First-principles data

formula; symmetry; case; theory; computed VBM–CBM gap [eV]
ordered SnMoS0.5Se3.5; P3m1, #156; (11-20) plane strained biaxially by -0.8%; rev-vdW-DF2; 0.00